DFT results

DFT-r2SCAN run on tetragonal HoRh2P2 (No. 129) finished: shear modulus μ = 59 GPa, Young's modulus = 160 GPa
DFT-r2SCAN run on orthorhombic MoReB (No. 69) finished: shear modulus μ = 174 GPa, Young's modulus = 448 GPa
DFT-r2SCAN run on Tm2Ge2O7 (P41212) finished: shear modulus μ = 69 GPa, Young's modulus = 181 GPa
r2SCAN+U run on triclinic Ce3(PO4)4 (No. 2) finished: shear modulus μ = 43 GPa, Young's modulus = 111 GPa
r2SCAN+U+rVV10 run on rhombohedral NaGdTi16Ge14O48 (No. 146) finished: shear modulus μ = 31 GPa, Young's modulus = 79 GPa
DFT-r2SCAN run on rhombohedral Sc15CmO24 (No. 148) finished: shear modulus μ = 83 GPa, Young's modulus = 215 GPa
DFT-r2SCAN run on cubic PdSbP (No. 198) finished: shear modulus μ = 60 GPa, Young's modulus = 153 GPa
DFT-r2SCAN run on rhombohedral AlSi2AsTe6 (No. 146) finished: shear modulus μ = 13 GPa, Young's modulus = 33 GPa